When Al(Y)–Ca(Y) in C-type Y2O3 (charge 0, spin 1/2, on the Y site with 6 O at a mean 2.28 Å and the Y site with 6 O at a mean 2.28 Å, about C1 symmetry, nucleus: Y with 6 O at 2.22 to 2.40 Å, 2.22 Å from the atom with the most spin) is calculated with HSE06 (remark: a lower, rearranged state exists; the isotropic part lacks core polarization), the principal ⁸⁹Y hyperfine value (smallest in size) is 9.01 MHz, the principal ⁸⁹Y hyperfine value (middle in size) is 9.25 MHz and the principal ⁸⁹Y hyperfine value (largest in size) is 9.79 MHz. When Y on Ge's site in diamond-cubic Ge in Fd-3m (at the measured lattice, charge 0, spin 1/2, about C3v symmetry, nucleus: Y with 10 Ge at 2.69 to 3.58 Å, part of the defect, 3.58 Å from the atom with the most spin) is calculated with HSE06 (remark: this charge is never the stable one; probably depends on the cell's size; sensitive to the k-mesh; the isotropic part lacks core polarization), the principal ⁸⁹Y hyperfine value (smallest in size) is -49.3 MHz, the principal ⁸⁹Y hyperfine value (middle in size) is -49.3 MHz and the principal ⁸⁹Y hyperfine value (largest in size) is -53.1 MHz. We ran HSE06 on Y(Al)–V(N) in 2H-AlN (charge -1, spin 1, about Cs symmetry, nucleus: Y with 4 N at 2.20 to 2.89 Å, part of the defect and with the most spin) (remark: hardly checked against measurements for such a metal; the ground state is unsure; the orbital term is left out, and may be large; the isotropic part lacks core polarization) and found that its principal ⁸⁹Y hyperfine value (smallest in size) is -5.07 MHz, its principal ⁸⁹Y hyperfine value (middle in size) is -10.5 MHz and its principal ⁸⁹Y hyperfine value (largest in size) is -18.3 MHz.